Computed values

DFT (LDA) predicts that the CoAuSi₄(112̄0) surface (space group R3̄m) (3.9 Å thick) has a density of electronic states g(E) within roughly 0.2 eV on either side of the Fermi level of 0.508 states/eV per atom.
DFT (LDA) predicts that the GeSiCSn(112̄0) surface (space group P3m1) (5.6 Å thick) has a density of electronic states g(E) within roughly 0.2 eV on either side of the Fermi level of 0.391 states/eV per atom.
DFT-PBEsol gives the (001) surface of Li9Al4 (space group C2/m) (15.5 Å film) a density of electronic states g(E) within roughly 0.2 eV on either side of the Fermi level of 0.271 states/eV per atom.
DFT (LDA) predicts that the RuIrCo(112̄0) surface (space group P3m1) (6.6 Å thick) has a density of electronic states g(E) within roughly 0.2 eV on either side of the Fermi level of 1.383 states/eV per atom, a spin polarization around the Fermi energy of -10.49 % and a largest atomic spin magnetic moment of 1.484 μ_B.